1. Si, Pd substitutional paired with a H interstitial defect, charge 0, spin 1/2, about C1 symmetry, nucleus: Si with 4 Si at 2.34 to 2.36 Å, 5.97 Å from the atom with the most spin: HSE06 (remark: the isotropic part lacks core polarization) isotropic ²⁹Si hyperfine parameter A_iso -23.9 MHz, ²⁹Si anisotropic hyperfine parameter b (with A∥ = a + 2b) -4.25 MHz